Computed values

## Y<sub>3</sub>Sc<sub>2</sub> (R-3m)
HSEsol results
computed band gap: 0.00 eV

## V<sub>3</sub>SnSe<sub>8</sub> (P-3m1)
MACE-MPA-0 (machine-learned potential) results
remark: doubtful: it includes the strain energy of another functional's geometry
energy of mixing from SnSe2 and VSe2 in the P-3m1 structure: 80.53 meV/atom

## SnZnSe<sub>2</sub> (P6<sub>3</sub>mc)
HISS results
computed smallest direct gap: 1.358 eV

## Au<sub>4</sub>In<sub>3</sub>SnSb<sub>4</sub> (Cm), In<sub>Sb</sub><sup>0</sup> center (site 2 of 4), cell size N<sub>atoms</sub> = 36
BEEF-vdW results
density of states within about 0.4 eV of the Fermi level: 0.389 states/eV per atom

## cadmium oxide(001) surface (Pm-3n), d<sub>slab</sub> = 11.4 Å
HSE06 results
computed band gap: 1.05 eV
experiment: bulk CdO (rock-salt, Fm-3m): band gap = 0.8 eV (298 K, indirect)

## Sr<sub>3</sub>ZrFe<sub>2</sub>O<sub>9</sub> (P-3m1), v<sub>O</sub><sup>0</sup> center (next to 1 Fe and 1 Zr), 45-atom supercell, elemental reference states
PBEsol results
remark: doubtful
formation energy: 2.62 eV

## ordered In<sub>0.5</sub>Al<sub>0.5</sub>Se(010) surface (C2/c), d<sub>slab</sub> = 12.1 Å
HSE06 results
ionization potential: 5.97 eV

## YScInN<sub>3</sub> (P4/nmm)
r²SCAN results
electron effective mass: 0.40 m_e

## CaHI (P4/nmm), sheet, 2 layers
rev-vdW-DF2 results
electron affinity: 3.02 eV

## Al<sub>4</sub>PAsSb<sub>2</sub>(010) surface (Cm), d<sub>slab</sub> = 4.1 Å
HSE06 results
ionization potential: 5.87 eV

## Ba2GeO2Te2 (P21/m), neutral Te vacancy (site 1 of 2), 28-atom cell
HSE06 results
computed widest gap near the Fermi level: 2.020 eV
computed gap between filled and empty levels: 2.020 eV

## Mn6GeSi (Pm-3)
HISS results
remark: doubtful: the result may owe much to the strain of another method's geometry
magnetic moment: 2.81 μB/atom